First-principles data

## As vacancy with added F near the Al2O3/As-terminated GaAs(001) interface, 0.7 Å into the GaAs from interface 1, the upper As-terminated (001) face of GaAs against Al2O3
DFT-r2SCAN results
remark: one site in one model; the defect moves or rebonds away from this site; includes a wider rearrangement of the stack; its depth differs with its charge; not checked against measurements
binding energy (positive if bound) relative to interstitial F 8.9 Å into the GaAs (Fermi level at the VBM of GaAs): 3.98 eV